one CO molecule on free-standing monolayer h-BN with a triangular nine-atom hole (six B and three N) whose 9 rim atoms each carry one H, in its physisorption well on the way in
functional: HSE06-D3(BJ) on r2SCAN+rVV10 geometries
theoretical gap between the highest occupied and lowest unoccupied states at Γ for a sheet supercell of 96 atoms: 4.38 eV